compound	system	functional	remark	log₁₀ of the forward rate constant kf (s⁻¹) at 200 °C	log₁₀ of the forward rate constant kf (s⁻¹) at 300 °C	log₁₀ of the forward rate constant kf (s⁻¹) at 400 °C	log10(k_rev/s⁻¹) at 300 °C, per site at unit coverages
CH2CH(a) → CH2C(a) + H(a) on the Ru(10-11) facet	-	harmonic transition-state theory on optB88-vdW//rev-vdW-DF2	the same calculation in rev-vdW-DF2 missed its lab check on barriers	11.9	12.2	12.3	6.3
the reaction NH3* → NH2* + H* on Mo(110) precovered with 2.7 N(CH3)2 per nm²	1.12 nm² cell	harmonic transition-state theory on RPBE//rev-vdW-DF2	-	6.9	7.8	8.4	-1.1